Computed values

Q: What does r2SCAN give for Ca2O6SbSc (R3)?
A: The electronic permittivity is 3.85, the lowest optical vibration at Γ is 116 cm⁻¹, the highest vibration at Γ, with the longitudinal shift is 766 cm⁻¹ and the mean frequency of the polar vibrations is 163 cm⁻¹.